Crystal & System & Theory & Remark & Energy relative to the polar form [meV per 5-atom cell] \\
\hline
one-layer AlGaSeTe$_2$ sheet isostructural with α-In$_2$Se$_3$, atomic layers Te-Al-Se-Ga-Te counted from the bottom & the polar form is the one with its fourfold metal below, in a form that is polar, but stacked as AbBaC, on the polar form's lattice & LDA & not checked against measurements; the gap closes away from the polar form, so it's sensitive to the k-mesh; the polar form is unstable & 13.73 \\